At the r2SCAN with HSE06 band edges level, a La dopant on a Ba site in Ag2BaO2 [No. 141] (equilibrated with the crystal's decomposition phases) (remark: further charges may be stable) shows a midgap formation energy of 1.17 eV.
At the r2SCAN level, CuIr2Ru [No. 123] shows a zz component of the Ir electric-field-gradient tensor in its principal axis system of 10.1 ×10²¹ V/m² and an Ir quadrupolar asymmetry parameter ηQ of 0.00.
According to r2SCAN with HSE06 band edges, a Cl dopant on an O site in DyRbO2 [No. 166] (at the chemical potential limit most favorable to the defect) (remark: further charges may be stable) has a ΔEf(q = +1) with the Fermi energy at the VBM of -0.97 eV.
At the r2SCAN+rVV10 level, TaN(11-20) [P-62m] on a Cu2GeTe3(010) substrate shows a contact potential of 0.48 eV.